DFT results

PET-OMat-S (machine-learned potential) predicts that La₄Ag₂PbGa (space group R3̄m) has a lowest zone-center optical phonon frequency (negative if imaginary) of 33.80 1/cm. SevenNet-0 (machine-learned potential) predicts that Ba₆SnO₈ (space group Fm3̄m) has a lowest zone-center optical phonon frequency (negative if imaginary) of 48.33 1/cm. GGA-PBEsol gives FeCo5Al4 (space group P4/mmm) a lowest zone-center optical phonon frequency (negative if imaginary) of 103.8 1/cm. MACE-MPA-0 (machine-learned potential) gives CrC (space group Fm-3m) (-3% biaxial strain in the (001) plane, other dimensions held) a lowest zone-center optical phonon frequency (negative if imaginary) of 271.0 1/cm. PET-OMAD-S (machine-learned potential) gives BaMgGa₄ (space group P6/mmm) a lowest zone-center optical phonon frequency (negative if imaginary) of 60.03 1/cm. PET-OMat-S (machine-learned potential) predicts that GdMnRuGa₂ (space group I4̄m2) has a lowest zone-center optical phonon frequency (negative if imaginary) of 87.06 1/cm. SevenNet-l3i5+D3(BJ) (machine-learned potential) gives Y₂SSe₂ (space group R3m) a lowest zone-center optical phonon frequency (negative if imaginary) of 58.05 1/cm. vdW-DF-cx gives PtIn₃ (space group I4/mmm) a lowest zone-center optical phonon frequency (negative if imaginary) of 22.37 1/cm. GGA-PBEsol gives ZnAl₂SnN₄ (space group Pm) a lowest zone-center optical phonon frequency (negative if imaginary) of 109.6 1/cm. SevenNet-0 (machine-learned potential) predicts that SnGeSi₁₀ (space group P3m1) has a lowest zone-center optical phonon frequency (negative if imaginary) of 47.04 1/cm. GGA-PBEsol predicts that MgTaBi (space group P4/nmm) has a lowest zone-center optical phonon frequency (negative if imaginary) of 33.06 1/cm. MACE-MPA-0 (machine-learned potential) predicts that In₅Ga₂BN₈ (space group P3m1) has a lowest zone-center optical phonon frequency (negative if imaginary) of -248.4 1/cm. MACE-MPA-0 (machine-learned potential) predicts that Mg3SnSeTe3 (space group R3m) has a lowest zone-center optical phonon frequency (negative if imaginary) of 43.28 1/cm. rVV10 predicts that C₅H₅Br₅ (space group P2₁/c) (at 8 GPa) has a lowest zone-center optical phonon frequency (negative if imaginary) of 50.51 1/cm. PET-OMAD-S (machine-learned potential) gives PbSi4 (space group Imm2) a lowest zone-center optical phonon frequency (negative if imaginary) of 42.47 1/cm. PET-OMat-S (machine-learned potential) predicts that Mg₂Co₂Si₃ (space group C2/m) has a lowest zone-center optical phonon frequency (negative if imaginary) of 162.2 1/cm.